compound; case; functional; remark; ΔEb for electron capture, q = -1 (classical, from potential energy curves along the configuration coordinate) [eV]; Eb (Marcus), electron capture, q = -1 [eV]
baddeleyite-type HfO2; tin atom occupying a hafnium lattice site (SnHf), net spin 1 μB at charge -1 and 0 μB at charge -2; hybrid DFT (HSE06); "one charge is never the lowest (negative U); such barriers missed their lab check, and real ones can be far lower"; 0.02; 0.01